Q: What does PBEsol give for antiperovskite Sc3InC (Pm-3m, cubic)?
A: The mean density of states in a window of roughly ±0.4 eV centred on EF is 0.330 states/eV per atom.

Q: What does HSE06 give for Zr4MnFe3 (P4/mmm, tetragonal)?
A: The mean density of states in a window of roughly ±0.4 eV centred on EF is 0.238 states/eV per atom.